{"compound": "Rb3Bi", "space_group": "P63/mmc", "system": "neutral missing Bi atom (v_Bi), 24-atom cell, Rb-rich growth conditions", "method": "PBE", "formation energy [eV]": 0.64}
{"compound": "ordered MoSe0.75S1.25", "space_group": "Cm", "system": "Sc substituting for Mo (Sc_Mo) (site 2 of 4), x_Sc = 12.5%", "method": "LDA", "remark": "doubtful", "net spin moment of the cell [μB]": 0.020, "largest spin moment on one atom [μB]": 0.005}